Computed values

With r²SCAN, we obtain for NaCdVO4 in Cmcm a gravimetric heat capacity at constant volume (298 K) of 0.544 kJ/(kg K).

With r²SCAN+U, we obtain for LiCaUF8 in I-4 a gravimetric heat capacity at constant volume (298 K) of 0.534 kJ/(kg K).

With r²SCAN, we obtain for rhombohedral scandium trifluoride in R-3c a gravimetric heat capacity at constant volume (298 K) of 0.819 kJ/(kg K).

Calculations on As2Se2S in C2/m with r²SCAN+rVV10 yield a gravimetric heat capacity at constant volume (298 K) of 0.348 kJ/(kg K).

With r²SCAN+rVV10, we obtain for ordered CdTe0.8S0.2 in R3m a gravimetric heat capacity at constant volume (298 K) of 0.219 kJ/(kg K).

Calculations on BaSrS2 in R-3m with r²SCAN+rVV10 yield a gravimetric heat capacity at constant volume (298 K) of 0.329 kJ/(kg K).

With r²SCAN, we obtain for BaGa2B2O7 in Cmcm a gravimetric heat capacity at constant volume (298 K) of 0.479 kJ/(kg K).

With r²SCAN+rVV10, we obtain for ZnC2O4·4H2O in P3_121 a gravimetric heat capacity at constant volume (298 K) of 1.08 kJ/(kg K).